| Compound | Symmetry | Case | Functional | Result |
|---|---|---|---|---|
| Th4Si3Cl2 | P-3m1, trigonal | - | r²SCAN+rVV10 | average volume per atom 28.0 Å^3/atom |
| RuRh3Pd6 | P3m1, trigonal | - | DFT-PBE | E_f 0.03 eV atom⁻¹ |
| Ta2Ru5IrB | P4/nmm, tetragonal | - | DFT-r2SCAN | average volume per atom 13.7 Å^3/atom |
| NiPt3Si2 | P-62m, hexagonal | - | DFT-r2SCAN | E_f -0.64 eV atom⁻¹ |
| CsKSe | F-43m, cubic | - | DFT-HSE06 | computed lowest direct bandgap 3.18 eV |
| CsMg2Mn2As3 | P4mm, tetragonal | double counting: following, kelvin: 600 | PBEsol+DMFT at 600 K | magnetic-ion PDOS normalized to the total DOS at the poorer DMFT gap edge (0 when the gap is absent or determined by a wide band) 10 % |
| MnAlSb2O6 | P1 | - | r²SCAN+rVV10 | average volume per atom 14.3 Å^3/atom |
| Mg3H(BH4)5 | Cc, monoclinic | - | DD-RSH-CAM | offset of the lowest direct gap above the band gap calculated with DD-RSH-CAM 0.13 eV |